DFT results

## reaction Ir(Me-amd)(CO)2* → Ir(CH3NC(CH2)NCH3)(CO)2* + H* on Si-terminated IrSi(011) (axes b < a < c), Me-amd: N,N'-dimethylacetamidinate
r²SCAN+rVV10//rev-vdW-DF2 results
remark: this method puts whole depositions too far uphill
reaction energy at infinite separation of the adsorbed species: -0.03 eV

## bixbyite In$_{2}$O$_{3}$ (Ia$\bar{3}$), Mg dopant on an In site, charge 0, spin 1/2, on the In site with 6 O at a mean 2.19 Å, about C2 symmetry, nucleus: Mg with 6 O at 2.09 to 2.17 Å, part of the defect, 2.09 Å from the atom with the most spin
r²SCAN on HSE06 geometries results
remark: a lower, rearranged state exists; the sign means little, as η is near 1
²⁵Mg nuclear quadrupole coupling constant: 4.04 MHz

## a-In–Ga–Zn–O with cation ratio In:Ga:Zn = 2:1:1, Zn atom (bonded to 5 O at 1.98 to 2.22 Å), defect-free, melt-quenched sample 1
LAK on r²SCAN geometries results
remark: such values missed their lab check; a learned potential made the glass
⁶⁷Zn NQCC (C_Q): 18.6 MHz

## wurtzite AlN (P6$_{3}$mc), O interstitial, in the most stable geometry along its diffusion pathway
r2SCAN results
remark: not checked against measurements
relaxation volume (charge state -2, electron reservoir at the VBM): 11.0 Å^3
relaxation volume in charge state -2 with the Fermi level at the conduction band minimum: -2.5 Å^3

## hydrogen interstitial near the heterointerface of an amorphous Al$_{2}$O$_{3}$ film on amorphous SiO$_{2}$, depth of 3.5 Å in amorphous SiO$_{2}$ from interface 2, 1 O neighbor(s) in charge state +1, 2 Al neighbor(s) in charge state -1
TASK results
remark: one site in one model; not converged with the cell's size; its depth differs with its charge; the same calculation in HSE06 missed its lab check
Hubbard U of the defect level, U_eff, with q = 0 as the middle charge state: -2.56 eV

## yttrium aluminum garnet (Y$_{3}$Al$_{5}$O$_{12}$), In dopant on an Y site
DD-RSH-CAM results
remark: a charge may not be stable
PL FWHM (300 K, electron capture, initial charge +1): 0.85 eV

## As_Ru in Ru(0001) (site depth 2.1 Å)
rev-vdW-DF2 results
height of the arsenic atom over the uppermost atoms of the pristine surface: -2.07 Å
off-center displacement of As: 0.02 Å
nearest As–Ru separation: 2.59 Å
AIM atomic charge q_As: 0.04 e
maximum relaxation distance of any host atom: 0.06 Å

## cubic Cu (Fm$\bar{3}$m), cleavage fracture on a (111) plane decorated with Sc_Cu substitutional defects, 4.52 Sc atoms/nm² (1 per 4 primitive surface cells), charge-neutral supercell, cleaved between atomic layers 2.06 Å apart
PBEsol on rescaled r²SCAN geometries results
remark: not checked against measurements
relaxed work of separation W$_{sep}$ (both surfaces combined): 2.68 J/m²

## the reaction CH3NH* → CH2NH* + H* on Mo(321)
RPBE//rev-vdW-DF2 results
transition-state energy relative to the adsorbed reactant: 0.60 eV

## an O vacancy holding one H in amorphous Ga-Zn oxide (Ga:Zn = 5:1), charge -1, with H bonded to Ga at 1.59 Å, Ga at 2.15 Å, and 2.46 Å from the nearest O
r2SCAN results
remark: a learned potential made the glass; this method's wavenumbers just missed their lab check
highest harmonic vibrational frequency of H: 1750 cm⁻¹
QTAIM charge of H: -0.43 e

## amorphous In-Ga oxide (In:Ga = 2:1), O atom (bonded to 1 In and 2 Ga; 2.64 Å from the defect) at an O vacancy holding two H (charge 0; as two H on metals; the missing O was bonded to 3 In and 1 Ga; nearest metals Ga at 1.9 Å, In at 2.2 Å, In at 2.3 Å, In at 2.5 Å and In at 3.4 Å)
r2SCAN results
remark: such values missed their lab check; a learned potential made the glass
¹⁷O C_Q: 6.39 MHz
η (EFG): 0.46

## dissociative ionization of gaseous ZnH(OH) to ZnH⁺ + OH + 2e⁻ by electron impact
ωB97M-V//ωB97X-D3(BJ) results
remark: not checked against measurements
thermochemical onset at 0 K: 12.16 eV